First-principles data

intermetallic Mg5Zn4Al4 (P-1), neutral magnesium-site vacancy (4-fold site), 26-atom cell by LDA → density of electronic states g(E) within roughly 0.4 eV on either side of the Fermi level 0.387 states/eV per atom
HfTiNi2Cu2Ga2 (P-4m2), neutral Ti vacancy, 32-atom cell, from the pure elements by MACE-MPA-0 (machine-learned potential) → defect formation energy 0.07 eV
B2 NiAl (Pm-3m), substitutional platinum impurity at the aluminum site, 1 in 16 by LAK (remark: doubtful: it includes the strain energy of another functional's geometry) → ΔE_sub 0.75 eV
Sr2SCl2 (C2/m) by rVV10 → bulk modulus K 24 GPa
LaH2I (P-3m1), free-standing 2D crystal, 2 layers by PBEsol+D3 → electron band mass 1.09 m_e
magnesium silver zinc selenide MgAgZn2Se4 (I-42m), neutral argon interstitial, 32-atom cell by TM (remark: doubtful: the cells may differ in a second way, such as a distortion that only some of them made, so their differences needn't come from the stated change) → density of electronic states g(E) within roughly 0.4 eV on either side of the Fermi level 0.357 states/eV per atom
Sn5SiGe6 (P1), Bi substituting for Sn (next to 3 Ge and 1 Sn), 1 in 10 by r²SCAN+SOC (remark: doubtful: it includes the strain energy of another functional's geometry) → ΔE_sub 0.85 eV
lithium oxide LiO2 (Pbca), (001) facet, 7.4 Å film by r2SCAN → average nearest-neighbor distance 1.551 Å, z_max − z_min of the slab's atomic positions 6.149 Å, shortest nearest-neighbor distance 1.331 Å
(110)-oriented intermetallic Sr2Ag surface (C2/m), 12.0 Å film by r2SCAN → vacuum work function 2.50 eV
intermetallic LaAg5Zn7 (C2) by PBEsol → a-axis length 10.62 Å, b-axis length 8.968 Å, c lattice constant 5.434 Å
SnGe2Si3N8 (R-3m), neutral N vacancy (next to 1 Ge and 3 Si), 28-atom cell by PBEsol → calculated widest gap in the density of states around E_F 0.470 eV, calculated highest occupied to lowest unoccupied eigenvalue gap 0.000 eV
In7P5Sb2 (P1), substitutional tin impurity at the indium site (site 1 of 7), 1 in 14 by r2SCAN → a-axis length 4.338 Å, b-axis length 7.445 Å, c lattice constant 12.95 Å, doped-site bond distance d_avg, averaged over the 4 nearest neighbours 2.732 Å, relative change in mean atomic volume 0.994 %
ordered In0.4Ga0.6N (I-4m2), neutral copper interstitial, 50-atom cell, from the pure elements by PBEsol → defect formation energy 3.42 eV
hafnium sulfide HfS3 (P21/m), substitutional cerium impurity at the hafnium site, 1 in 12 by OFR2 → calculated widest gap in the density of states around E_F 1.043 eV, calculated highest occupied to lowest unoccupied eigenvalue gap 1.043 eV; vs measured: undoped HfS3 (ZrSe3 type, P21/m): optical gap = 2.8 eV (optical absorption)
hafnium zinc carbide Hf2ZnC (P21/m), neutral zinc-site vacancy, 32-atom cell, from the pure elements by PBEsol → defect formation energy 2.17 eV
Ga3Al2N2SbP2 (Cm) by r2SCAN → formation enthalpy -0.43 eV per atom
ordered AlTe0.75S0.25 (Pm-3m) by r²SCAN-L → formation enthalpy -0.23 eV per atom
intermetallic TiFe2In (P4/mmm) by r2SCAN (remark: doubtful) → density of electronic states g(E) within roughly 0.2 eV on either side of the Fermi level 0.798 states/eV per atom, average Fermi velocity 2.720 10⁵ m/s, degree of spin polarisation around E_F -39.45 %, largest atomic spin magnetic moment 2.245 μ_B
rhodium gallium oxide RhGaO4 (I41md), (110) facet, 11.2 Å film by PBEsol+DMFT → maximum long-time d-shell magnetic moment in the paramagnetic phase 0.432 μ_B, maximum instantaneous local moment of a d shell 1.503 μ_B, quasiparticle mass enhancement 1.251
TiNbCAs (P-3m1), neutral carbon-on-titanium antisite, 32-atom cell, from the pure elements by rev-vdW-DF2 (remark: doubtful: it includes the strain energy of another functional's geometry) → defect formation energy 6.98 eV
niobium tungsten molybdenum carbide NbW3MoC5 (P3m1), neutral carbon-site vacancy (site 3 of 5), 40-atom cell by r2SCAN → avg. 1NN radial relaxation around the defect (+ outward, − inward) 0.025 Å, maximum displacement of a host atom from its unrelaxed position 0.041 Å
intermetallic Sr2Rh3Sn (R-3m), neutral rhodium-site vacancy, 24-atom cell by HSE06 → density of electronic states g(E) within roughly 0.4 eV on either side of the Fermi level 0.408 states/eV per atom
intermetallic Ti12Ir2CuNi (Fm-3) by r2SCAN → formation enthalpy -0.36 eV per atom
Bi2CuO4 (P4/ncc), Se substituting for O, 1 in 16 by LDA (remark: not the ground state; doubtful: it includes the strain energy of another functional's geometry) → ΔE_sub 3.02 eV